At the HSE06 level, Ca1 Cu2 Zn2 [I4/mmm] shows a calculated bandgap of 0.00 eV. At the vdW-DF level, Po1 Se2 [C2/m] shows a calculated E_g^dir of 0.843 eV.